Computed values

RPBE on r2SCAN geometries gives a Fe interstitial (Fe$_{i}$) in Ta$_{4}$N$_{3}$ [I4/mmm, No. 139] (defect rock salt, vacancies ordered) (remark: not checked against measurements) a solution energy of Fe relative to bulk Fe of 3.55 eV.
DFT-PBEsol gives N segregant at the coincidence interface between Ir(111) and β-Si$_{3}$N$_{4}$(0001) (A = 1.60 nm² per solute, coincidence lattice of 25:3 surface meshes, azimuthal rotation 30°, Si$_{3}$N$_{4}$ strained by 3.2% and 3.2%) (remark: the same calculation in r2SCAN missed its lab check; an idealized interface, with no sites tried inside the Si3N4; may include a gain of the host's own; the fracture surfaces are metastable) a Rice-Wang change in cleavage work per impurity atom (negative when embrittling), impurity left on the Ir side of the cleaved interface of -0.28 eV.
r2SCAN with half a core hole gives an O atom (neighbours In at 2.12 Å (which has 6 O), In at 2.14 Å (6 O), In at 2.16 Å (5 O)) in amorphous In2O3 (defect-free, quenched sample 6, 1 eV broadening, energy scale calibrated to ZnO's measured peak) (remark: not checked against measurements; a learned potential made the glass) an oxygen K-edge photoabsorption cross section at peak 1 of 2 of 1.09 Mb and an oxygen K-edge photoabsorption cross section at peak 2 of 2 of 1.01 Mb.
DFT (r2SCAN) predicts that an ordered alloy with Ge on 1 of 16 Mo sites in Mo [Im$\bar{3}$m, No. 229] (uncharged Mo$_{15}$Ge ordered cell, symmetry Pm-3m, pulled along [100] under uniaxial stress) has a d(Mo–Mo) (most elongated Mo–Mo bond, tensile strain ε = 12.5%) of 3.595 Å, a d(Mo–Mo) (most elongated Mo–Mo bond, tensile strain ε = 15%) of 3.676 Å and a d(Mo–Mo) (most elongated Mo–Mo bond, tensile strain ε = 17.5%) of 3.707 Å.
r2SCAN ΔSCF on r2SCAN+rVV10 geometries predicts that a surface Ta atom (bonded to H and 5 N; 0.7 Å below the adsorbate-free surface's top heavy atom) beside intact adsorbed SiHMe3 on structurally distorted (100)-oriented cubic TaN with a bare surface (coverage 0.65 × 10¹⁴ cm⁻²) (remark: its lab check passed, but had no case like this; the thin slab distorts; the surface is metastable, as it has a lower form; the slab is probably too thin, so it may be 0.4 eV off; its calibration, in a metal, may not carry over; at best metastable, as a reacted form is lower) has a Ta 4f7/2 binding energy (referenced to the Fermi level, calibrated to one measured line) of 23.92 eV.
r2SCAN on HSE06 geometries gives a pair made of a substitutional Ga impurity at the Hf site and a substitutional Ta impurity at the Hf site (GaHf–TaHf) in HfZrO$_{4}$ [Pc, No. 7] (polar orthorhombic phase, Hf and Zr in alternate (001) planes, charge -1, spin 1/2, about C1 symmetry, nucleus: Ga with 6 O at 1.94 to 2.24 Å, part of the defect, 3.69 Å from the atom with the most spin) a nuclear quadrupole coupling constant (NQCC) of gallium-69 of 8.63 MHz and a net unpaired spin inside the atomic Voronoi polyhedron of 0.001 electrons.
DFT (r2SCAN) predicts that interstitial H in amorphous In-Si-Zn oxide (In:Si:Zn = 3:1:2) (charge -1, with H bonded to Zn at 1.66 Å, In at 1.85 Å, and 2.38 Å from the nearest O) (remark: a learned potential made the glass; this method's wavenumbers just missed their lab check) has a frequency of the highest harmonic H mode of 1841 cm⁻¹ and a net Bader charge of H of -0.45 e.
LAK on r2SCAN geometries gives a Ga atom (bonded to 4 O; 3.12 Å from the defect) at interstitial H (charge -1; as H on metal; nearest metals In at 1.9 Å, Ga at 1.9 Å, Zn at 2.0 Å, Ga at 3.1 Å and Ga at 3.3 Å) in amorphous In-Ga-Zn-O (In:Ga:Zn = 1:3:2) (remark: such values missed their lab check; a learned potential made the glass; usually not the lowest form at this charge) a C_Q (e²qQ/h) of ⁷¹Ga of 15.4 MHz.
r2SCAN+rVV10 gives the band of the C-H stretch of CH bonded to two C (5 modes per cell) at the reacting site after the step O-H* + SiPh(OMe)3 → O-SiPh(OMe)2* + MeOH on hydroxylated alpha-Al$_{2}$O$_{3}$ (0001) carrying 15.3 × 10¹⁴ bridging OH/cm² (in-plane cell area of 1.4 nm²) (remark: the product may have lower forms) a d$_{avg}$ of the bonds involved in the stretching mode of 1.086 Å and a Cartesian interatomic force constant along the bond of 31.9 eV/Å².
HSE06 on r2SCAN geometries predicts that an O atom (bonded to 1 Ga and 3 Zn; 2.54 Å from the defect) at an O vacancy (charge +2; the missing O was bonded to 1 Ga and 2 Zn; nearest metals Ga at 1.8 Å, Zn at 2.1 Å, Zn at 2.5 Å, Zn at 3.2 Å and Zn at 3.6 Å) in a-GaZnO (Ga:Zn = 1:5) (remark: such values missed their lab check; a learned potential made the glass) has a C_Q(¹⁷O) of 3.02 MHz.
TASK gives V_O+H near the a-Al$_{2}$O$_{3}$/SnO(001) interface (distance from interface 1 into the amorphous Al$_{2}$O$_{3}$: 1.1 Å) (remark: one site in one model; one charge is only metastable; a nearby site is lower; a lower state of another sort isn't counted; the same calculation in HSE06 missed its lab check) a Fermi level position above the SnO VBM where the stable charge state changes between +1 and 0 of 1.17 eV and a Fermi level position above the SnO VBM where the stable charge state changes between +1 and -1 of 0.71 eV.
r2SCAN ΔSCF gives a Ga atom (neighbours O at 1.81, 1.88, 2.14 and 2.14 Å; H at 1.65 Å; nearest metal Zn at 2.94 Å; 1.65 Å from the defect) at an O vacancy holding one H (charge +1; as H on metal; the missing O was bonded to 2 In, 1 Ga and 1 Zn; nearest metals Ga at 1.7 Å, In at 2.2 Å, In at 2.5 Å, Zn at 2.5 Å and Ga at 3.2 Å) in amorphous In-Ga-Zn-O (In:Ga:Zn = 2:1:3) (remark: not checked against measurements; a learned potential made the glass; without the cell's charged background, about 0.2 eV higher per unit of positive charge) a core-electron binding energy shift ΔCEBE of Ga 2p from the Ga mean in the defect-free film of 0.20 eV.